With r²SCAN+D3(BJ), we obtain for Y3ScS6 in Cm a D_calc of 3.465 g/cc, a mean nearest-neighbour distance of 2.607 Å, a length of lattice vector a of 19.20 Å, a b-axis length of 3.942 Å, a unit-cell edge length c of 6.833 Å and a β (conventional cell) of 110.8 °.